First-principles data

Compound	Functional	Remark	ΔEr (each adsorbed species calculated separately) [eV]
Sc(CH3CH(CH2)CH3)I2* → ScI2* + CH3CH(CH2)CH3* on the Al/Sc-terminated Al3Sc(111) surface	r²SCAN+rVV10//rev-vdW-DF2	this method puts whole depositions too far uphill	0.24